DFT results

We ran r2SCAN meta-GGA on the Co impurity in the Σ = 7 (0001) twist grain boundary of hcp ruthenium (solute in place of Ru, solute density per area 0.75 nm⁻²) and found that its minimum Co-Ru distance is 2.43 Å and its additional expansion perpendicular to the boundary plane vs. the clean boundary is -0.01 Å.